Simulation summary

HSE06 run on Ge1 Te1 (R3m, no. 160) finished: theoretical band gap = 0.00 eV; vs expt.: Ge1 Te1 (amorphous): optical gap = 0.5 eV (300 K, photon energy where absorption coefficient is 100 cm-1, optical absorption)
r²SCAN run on Sr4Tc5O15 (R-3m) finished: largest atomic moment = 1.33 μB, magnetisation = 0.00 T, size of the spin polarisation at Fermi level = 0.00 %
r²SCAN+rVV10 run on In1 Li1 Te2 (Pna2_1, no. 33) finished: volume = 32.8 Å³ per atom
r²SCAN run on B2 Be2 Fe1 (Pnnm, no. 58), (011) face finished: work function = 3.91 eV
r²SCAN run on Cl1 Cs1 O4 (Cm, no. 8) finished: largest atomic moment = 0.57 μB, magnetisation = 0.00 T, lead of parallel spins over the best other order = -2 meV per magnetic atom
r²SCAN run on Au1 Fe1 S4 Sr2 (Pmm2, no. 25) finished: largest atomic moment = 3.51 μB, magnetisation = 0.00 T, lead of parallel spins over the best other order = -271 meV per magnetic atom
revTPSS run on Ru3B4 (P63/mmc) finished: volume = 9.4 Å³ per atom
r²SCAN run on Ge1 Li1 Mn1 (F-43m, no. 216) finished: volume = 17.9 Å³ per atom
r²SCAN+U run on Ge1 Li2 Mn1 O4 (Pmn2_1, no. 31) finished: gain of the lowest order found, collinear or not, over the try's own = 0.0 meV per magnetic atom, gain of a non-collinear order with the crystal held = 0.0 meV per magnetic atom, gain of a non-collinear order over the lowest collinear one = 0.0 meV per magnetic atom, gain of a non-coplanar order over the lowest flat or collinear one = 0.0 meV per magnetic atom, lead of the lowest order, collinear or not, over parallel spins = 4 meV per magnetic atom, magnetisation with spins free to turn = 0.00 T
G0W0 with the Bethe-Salpeter equation (from r²SCAN) run on tellurite (TeO2) finished: energy of the lowest direct exciton by G0W0 and the Bethe-Salpeter equation = 3.61 eV
r²SCAN run on Cu3 Hf2 Li3 (P4/mmm, no. 123) finished: density = 7.06 g/cm³, energy above competing phases = 98 meV/atom, cohesive energy = 3.66 eV/atom, states at Fermi level = 0.58 per eV per atom
r²SCAN+U run on SrCa2Cr2O7 (Cmcm) finished: volume = 11.6 Å³ per atom
HSE06 run on Ag1 Cs2 Se4 V1 (Fddd, no. 70) finished: formation energy = -0.92 eV per atom
r²SCAN run on Cu1 Lu3 O5 (P2_1/c, no. 14) finished: formation energy = -3.21 eV per atom
r²SCAN run on Ag1 O1 Pt3 (P4/nmm, no. 129) finished: formation energy = 0.08 eV per atom
derived from diffusion Monte Carlo on cohesion (with LDA's fixed nodes) and from the RPA on formation and cohesion (on r²SCAN's orbitals) run on AsF5 (P63/mmc) finished: shortfall of the RPA's cohesive energy = 0.20 eV per atom
r²SCAN+rVV10 run on Al1 Mn1 Sc1 Se4 (P3m1, no. 156) finished: formation energy = -1.25 eV per atom
PBEsol+DMFT at 600 K with a fixed double counting run on Co6 Ni5 Zn1 (P4/mmm, no. 123), double counting: fixed, kelvin: 600 finished: magnetic ions' share of the states at the poorer edge of the gap by DMFT, taken as 0 if there is no gap or a wide band sets it = 0.00 %
r²SCAN+rVV10 run on F1 O4 Sn2 V1 (P2_1/c, no. 14) finished: largest atomic moment = 1.44 μB, lead of parallel spins over the best other order = -1 meV per magnetic atom
r²SCAN+rVV10 run on Bi2 Cd1 S4 (C2/m, no. 12) finished: volume = 24.4 Å³ per atom
r²SCAN+rVV10 run on Sb4Te2S (R-3m), (10-17) surface (remark: perhaps lowered by a distortion) finished: surface energy = 0.45 J/m²
r²SCAN run on Al1 B1 Hf1 O5 (P2_1/c, no. 14) finished: density = 6.36 g/cm³, energy above competing phases = 119 meV/atom, cohesive energy = 6.95 eV/atom
r²SCAN+rVV10 run on H1 N1 Si1 (Pmn2_1, no. 31), ISPIN = 1 finished: theoretical least direct gap = 5.29 eV
r²SCAN run on Pd2 V1 (C2/c, no. 15), (021) face finished: surface energy = 1.82 J/m²